orthorhombic Zr3CdC (Cmcm, #63) by r2SCAN meta-GGA → theoretical density 6.949 g/cc, average nearest-neighbor distance 2.450 Å, a 3.392 Å, lattice parameter b 12.10 Å, unit-cell parameter c 9.272 Å, average nearest-neighbor distance at the 8-coordinate Cd site 3.043 Å
tetragonal PdInSn4 (P4/mmm, #123) by r2SCAN meta-GGA → theoretical density 7.314 g/cc, average nearest-neighbor distance 2.874 Å, a 4.694 Å, unit-cell parameter c 7.172 Å, average nearest-neighbor distance at the 8-coordinate In site 3.085 Å